DFT results

HSE06 run on CdSeTeZn [P3m1, trigonal], -1% biaxial strain in the (0001) plane finished: calculated lowest direct band-gap energy E_dir = 0.420 eV
MACE-MPA-0 (machine-learned potential) run on gallium scandium oxide (GaSc3O6) [Cm, monoclinic] finished: formation energy per atom = -3.2 eV atom⁻¹
PBE run on Ge3N8Si3 [P-6, hexagonal], +1.5% biaxial strain in the (0001) plane finished: atomic volume = 12 Å^3/atom
HSE06 run on titanium tin oxide (Ti3SnO8) [Immm, orthorhombic] finished: calculated VBM–CBM gap = 3.3 eV
PBE run on scandium lanthanum indium oxide (ScLa2InO6) [R3, rhombohedral] (remark: doubtful: it includes the strain energy of another functional's geometry) finished: formation energy per atom = -2.9 eV atom⁻¹
PET-OMat-S (machine-learned potential) run on Al2AsSb [P-4m2] (remark: without LO-TO splitting) finished: ω_max(Γ) = 348 1/cm
PBEsol run on hafnium zirconium titanium oxide (HfZrTi2O8) [Imm2, orthorhombic], -0.8% biaxial strain in the (001) plane finished: lattice parameter a = 6.613 Å, lattice constant b = 6.626 Å, unit-cell parameter c = 6.205 Å, density ρ = 6.028 g/cm³, mean nearest-neighbour distance = 1.961 Å, minimum distance from Hf to its nearest neighbors = 2.038 Å
LDA run on copper indium aluminum oxide (Cu2InAlO4) [P2/m, monoclinic] finished: formation energy per atom = -1.8 eV atom⁻¹
PET-MAD-S 1.6 (machine-learned potential) run on AlAsGaSb [R3m, rhombohedral] (remark: without LO-TO splitting) finished: ω_max(Γ) = 329 1/cm
PBE run on titanium tin selenide (TiSnSe4), 2D sheet, +4% biaxial strain in its plane finished: WF = 6.0 eV
GLLB-SC run on GeSiO4 [Cmmm], at 2 GPa finished: directional harmonic mean hole mass ⟨1/m_h*⟩⁻¹ = 1.718 m₀
PBE run on MgMn6P4 [Amm2] finished: largest on-site spin moment = 1.990 Bohr magnetons
PBEsol run on GeHf2O8Sn [P2/m, monoclinic] (remark: without LO-TO splitting) finished: ω_max(Γ) = 783 1/cm
PBEsol run on intermetallic CuGaCd [Pmmm, orthorhombic] finished: electronic density of states near the Fermi level (within about 0.2 eV) = 0.311 states/eV per atom, mean magnitude of the group velocity on the Fermi surface = 10.47 10⁵ m/s
HSE06 run on COTiZn [R3m, rhombohedral], +1.5% biaxial strain in the (10-10) plane, other dimensions held finished: calculated lowest direct band-gap energy E_dir = 1.863 eV
PBE run on CCl12Ga7 [R-3, rhombohedral], at 4 GPa finished: electronic density of states near the Fermi level (within about 0.4 eV) = 0.161 states/eV per atom
PBE run on hafnium zirconium oxide (HfZr3O8) [Pmmm, orthorhombic] (remark: doubtful: it includes the strain energy of another functional's geometry) finished: formation energy per atom = -3.4 eV atom⁻¹
HSE06@PBE run on t-barium tin tetrafluoride finished: calculated VBM–CBM gap = 4.4 eV
MEAM (force field) run on Fe3CoNi8 [P2/m] finished: lowest zone-center optical phonon frequency (negative if imaginary) = 123.7 1/cm
PBEsol run on V2S5 [I4/mmm] finished: electronic density of states near the Fermi level (within about 0.2 eV) = 0.670 states/eV per atom
PBEsol run on cobalt monotelluride [P6_3/mmc, hexagonal] finished: density ρ = 9.118 g/cm³, mean nearest-neighbour distance = 2.590 Å, lattice parameter a = 3.876 Å, unit-cell parameter c = 5.221 Å, ⟨d_NN⟩ (Co site, 8-fold coordination) = 2.596 Å [experiment: density = 8.8 g/cm³ (hexagonal, 298 K), a = 3.89, c = 5.36 Å (NiAs type)]
PBE run on intermetallic MnFe2Pt [Pmm2, orthorhombic], +3% uniaxial strain along [010] finished: lattice parameter a = 2.958 Å, lattice constant b = 4.290 Å, unit-cell parameter c = 8.519 Å, density ρ = 11.11 g/cm³, mean nearest-neighbour distance = 2.561 Å, minimum distance from Fe to its nearest neighbors = 2.500 Å
PBEsol run on KOTeV [Pmm2, orthorhombic] finished: calculated VBM–CBM gap = 0.0 eV
LDA run on Co3GeSi2 [Cmmm] finished: net spin moment = 0.2 μB per atom